Simulation summary

[mBEEF] tetragonal perovskite PbTiO₃, Lu replacing Ti (LuTi), substitution level 1/8 (remark: doubtful: it includes the strain energy of another functional's geometry): energy of substitution = 1.41 eV
[vdW-DF3-opt2] Cs1 I5 Rb4 (R3̄m), Tl replacing Rb (TlRb) (site 2 of 2), substitution level 1/12: energy of substitution = 1.86 eV
[hybrid DFT (HSE06)] high-pressure clinoenstatite (MgSiO₃) (C2/c), Bi replacing Si (BiSi), substitution level 1/8: energy of substitution = 8.18 eV
[r2SCAN+SOC] Al8 Hf1 Sc3 (R3m), Mg replacing Sc (MgSc) (next to 12 Al, 1 Hf and 3 Sc), substitution level 1/12 (remark: doubtful: it includes the strain energy of another functional's geometry): energy of substitution = 1.63 eV
[DFT (LDA)] Ge1 Si1 (P3m1), Sb replacing Ge (SbGe) (site 1 of 3), substitution level 1/12: energy of substitution = 0.95 eV
[hybrid DFT (HSE06)] C1 N1 (Pnnm), Be replacing N (BeN), substitution level 1/16: energy of substitution = 2.66 eV
[DFT (r2SCAN)] hexagonal BiPO₄ (P3₁21), Si replacing P (SiP), substitution level 1/6: energy of substitution = 1.47 eV
[HSE06+D3(BJ)] Bi2 Ca2 Se5 (P3̄m1), Mg replacing Bi (MgBi), substitution level 1/8 (remark: doubtful: it includes the strain energy of another functional's geometry): energy of substitution = -0.84 eV
[PET-MAD-S 1.6 (machine-learned potential)] CdS (Cm), Hg substituting for Cd (site 6 of 6), 1 in 18: energy of substitution = 1.22 eV
[AM05] Al1 Au1 Cu2 S4 (I4̄2m), Cd replacing Al (CdAl), substitution level 1/4 (remark: doubtful: it includes the strain energy of another functional's geometry): energy of substitution = 1.97 eV
[hybrid DFT (HSE06)] 2H-ScCuO₂, Nb replacing Cu (NbCu), substitution level 1/8: energy of substitution = 1.85 eV
[hybrid DFT (HSE06)] Ca2Rh3Pt (R-3m), Sr substituting for Ca, 1 in 8: energy of substitution = 0.48 eV
[DFT-PBEsol] Hg2 S3 Te1 Zn2 (Pm), Sb replacing S (SbS) (site 3 of 6), substitution level 1/12 (remark: doubtful): energy of substitution = 1.34 eV
[BEEF-vdW] La5CoSn (P4/mmm), Ni substituting for Co, 1 in 4 (remark: doubtful: it includes the strain energy of another functional's geometry): energy of substitution = -0.37 eV
[PET-MAD-S 1.6 (machine-learned potential)] Bi1 In1 O3 (R3c), Ga replacing In (GaIn), substitution level 1/8: energy of substitution = -0.34 eV
[BLYP] A15 Nb3Al (Pm-3n), Fe substituting for Nb, 1 in 24 (remark: doubtful: it includes the strain energy of another functional's geometry): energy of substitution = 0.34 eV